Computed values

formula & case & method & remark & result \\
\hline
La2O3(0001) (hexagonal phase, clean surface) & C atom (bonded to 3 H and C; one of 2 alike) of intact adsorbed iPrOH, coverage = 0.83/nm2 & r²SCAN ΔSCF on r²SCAN+rVV10 geometries & not checked against measurements & initial-state part of the C 1s shift (relative to C bonded to 3 H and C in gaseous iPrOH, a mean over 2 such atoms) -0.05 eV \\
TiN(100) (clean surface) & C atom (bonded to 3 H, and to Ti of the surface) of intact adsorbed CH3, coverage = 0.86/nm2 & r²SCAN ΔSCF on r²SCAN+rVV10 geometries & not checked against measurements & initial-state part of the C 1s shift (relative to C bonded to 4 H in gaseous CH4, after adding the adsorbate-free surface's work function) -1.59 eV \\